First-principles data

Compound, Case, Theory, Remark, Result
amorphous In-Ga-Zn oxide (In:Ga:Zn = 2:1:1), "O atom (bonded to 3 In; to 4 In without the defect; 2.38 Å from the defect) at an O vacancy holding two H (charge +2; as one H on metal and a hydroxyl; the missing O was bonded to 3 In; nearest metals In at 1.9 Å, In at 2.1 Å, In at 2.3 Å, In at 3.1 Å and Ga at 3.3 Å)", HSE06 on r2SCAN geometries, such values missed their lab check; a learned potential made the glass, C_Q(¹⁷O) 5.70 MHz
amorphous Si3N4 with surface densities of 4.3 NH2 and 4.3 NH per nm², "reaction N-H* + Hf(OtBu)4 → N-Hf(OtBu)3* + tBuOH (Hf(OtBu)4 = tetrakis(tert-butoxo)hafnium) at a full inhibitor layer of acetylacetone (enol) (bound by Hacac + NH2* → C5H7O2* + NH3; 3.4 per nm²), less one molecule per cell,, 1.16 nm² cell, gas at 10 Pa", transition-state theory on rev-vdW-DF2//r2SCAN+rVV10, not checked against measurements; a higher saddle may lie on the way; its edge-sharing tetrahedra may be unusually reactive; one patch of a glass that a learned potential made; the slab has a lower form; with estimated vibrations, log10 of the fraction of impinging molecules that react at 250 °C -39.4
product complex of the gas-phase ligand exchange Al(CH3)2Cl + AlCl3 → Al(CH3)Cl2 + Al(CH3)Cl2, singlet, PBE0-D3(BJ)//ωB97X-D3(BJ), not checked against measurements, "enthalpy minus the summed enthalpies of the isolated reactants, all at 298 K -151.5 kJ mol⁻¹"
6-cation-layer free-standing (10-10) slab of hexagonal wurtzite ZnO (P63mc), "2×1 cell, with 3 HF taken up on each face per 34 Å² cell", one-shot HSE06 on r2SCAN+rVV10 orbitals and geometries, not checked against measurements, "surface energy per unit area (mean of both faces, relative to the crystal and free HF at 0 K) -0.71 J/m^2; 0 K formation energy E_form relative to wurtzite bulk (P63mc) and HF(g) -123.5 meV per cation; reaction energy per HF taken up by the bare film (negative if exothermic) -1.199 eV"
amorphous oxide of In and Zn in the atomic ratio 1:1, "In atom (bonded to 5 O; to 6 O without the defect; 2.44 Å from the defect) at an O vacancy holding one H (charge +1; as H on metal; the missing O was bonded to 1 In and 3 Zn; nearest metals Zn at 1.9 Å, Zn at 2.0 Å, Zn at 2.2 Å, In at 2.4 Å and Zn at 3.0 Å)", r2SCAN meta-GGA, "such values missed their lab check, which had only other elements; a learned potential made the glass", ¹¹⁵In nuclear quadrupole coupling constant (C_Q) 189 MHz; asymmetry parameter η of the electric field gradient tensor 0.69
dissociation of adsorbed cyclo[CH2CH2CH2CH2CH] into cyclo[CH2CH2CH2CHCH]* and H* on Ru(10-15), -, RPBE//rev-vdW-DF2, not checked against measurements, ΔE_rxn (species adsorbed separately) -0.47 eV
a-SiO2 surface at a coverage of 4.1 OH/nm², "band of the symmetric Si-Cl stretch of Cl bonded to Si (mixed with the skeletal bend at SiH bonded to two Cl and O; one mode per cell) at the reacting site before the step O-SiHCl2* + H2O → O-SiHCl(OH)* + HCl (earlier: SiHCl3 binds at O-H and loses Cl as HCl), 1.5 nm² cell", DFT (PBEsol), "such values missed their lab check in r2SCAN+rVV10; one small patch, and a learned potential made the glass; less sure, as it couples to atoms that were held", harmonic frequency ω 491 cm^-1
bare α-Al2O3(0001), "C atom (bonded to 2 H, N and C; one of 4 alike) of intact adsorbed Hf(NEtMe)4, coverage 0.73 per nm²", PBEsol ΔSCF on r2SCAN+rVV10 geometries, not checked against measurements, "C 1s core-level shift with respect to C bound to 2 H, N and C in gaseous TEMAH -0.32 eV"
H diffusing outward at the Cu(111) surface, "the most weakly bound atom of an adsorbed layer of 15.8 H atoms/nm² (8 per cell), with the others left on the surface, from its most stable site 2.15 to 4.3 Å deep to that up to 2.15 Å deep, no tunneling", r2SCAN+rVV10 + harmonic transition-state theory on rescaled rev-vdW-DF2 geometries and vibrations, not checked against measurements; the saddle leads to a state with another adatom moved, log₁₀[k(200 °C)/s⁻¹] 10.4; log₁₀[k(300 °C)/s⁻¹] 10.9; log₁₀[k(400 °C)/s⁻¹] 11.2
Si–N bond cleavage in Si(OSiH3)3-NHSiH3 (silicon oxynitride cluster model) by H2O in aqueous solution, "3 further explicit waters, in pure water, associative path", r2SCAN-D4/SMD//B3LYP-D4, "this method missed its lab check; in ωB97M-V/SMD it lies below a neighboring minimum, so is no barrier from that side", "TS3 free energy referenced to the free reactants (H transfer, 25 °C) 63.1 kJ mol⁻¹"
gas-phase electron-impact dissociative ionization IrH2F2 + e⁻ → F⁺ + IrH2F + 2e⁻, -, r2SCAN-D4//ωB97X-D3(BJ), not checked against measurements, thermochemical threshold at 0 K 21.90 eV
ruthenium at the coincidence interface of copper (111) with silicon-terminated 3C-SiC(111), "substituting on the most open Cu site, one solute atom per 0.72 nm², matched at 13:9 surface cells, rotated by 13.9°, SiC strained by -1.4% and -1.4%", r2SCAN meta-GGA, "not checked against measurements; an idealized interface, with no sites tried inside the SiC", segregation energy ΔE_seg from a bulk Cu substitutional site (negative if bound) -0.38 eV
interstitial H near the interface of Si3N4 on the polar faces of GaN, "0.9 Å into the amorphous Si3N4 from interface 2, the N face, (000-1), of GaN against Si3N4, bonded to 1 N at charge +1, bonded to 1 Si at charge -1", TASK, one site in one model; a metastable level in HSE06; the same calculation in HSE06 missed its lab check, Fermi level position above the GaN VBM where the stable charge state changes between 0 and -1 0.76 eV
a-HfO2 with F coverage of 6.7 nm⁻², surface Hf atom (bonded to 6 O and F; 3.5 Å below the surface's top heavy atom; one of 2 alike), PBEsol ΔSCF on r2SCAN+rVV10 geometries, "its lab check passed, but had no case like this; one small patch, and a learned potential made the glass; the surface is metastable, as it has a lower form; its calibration, in a metal, may not carry over; less sure for a transition metal in a compound", binding energy E_b of the hafnium 4f7/2 level with respect to the vacuum level on a scale anchored to one measured peak 21.98 eV
TiO2 (structure type: anatase), "(100) film at +2% biaxial strain, space group Imma, the ideal anatase cell's axes, single domain at 0 K and fixed strain", DFT-LDA, the same calculation in r2SCAN+rVV10 missed its lab check, through-thickness large-signal dielectric constant κ for a ±1 MV/cm field swing 44.5; induced polarization along the film normal at E = 1 MV/cm 3.85 μC/cm²; stored energy density at an out-of-plane field of 1 MV/cm 1.92 J/cm³
"NiSi(010) (clean surface, Pnma indexing, b = shortest axis)", "surface Ni atom (bonded to 5 Si, and to I of the adsorbate; level with the adsorbate-free surface's top heavy atom) beside reacted SiH2I2 (split into SiH2 (on Ni and Si), I (on Ni) and I (on Si)), coverage 0.89 per nm²", PBEsol ΔSCF on r2SCAN+rVV10 geometries, "its lab check passed, but had no case like this; the thin slab distorts; the surface is metastable, as it has a lower form; its calibration, in a metal, may not carry over; other products may be lower", "Ni 2p3/2 binding energy (referenced to the Fermi level, calibrated to one measured line) 852.66 eV"